CoS (space group P63/mmc), at 2 GPa
functional: DFT-PBE
density of states within about 0.2 eV of the Fermi level: 0.793 states/eV per atom

Zr<sub>2</sub>Ti<sub>2</sub>NbN<sub>5</sub> (space group Immm), pressure: 16 GPa
functional: DFT-PBEsol
density of states within about 0.2 eV of the Fermi level: 0.377 states/eV per atom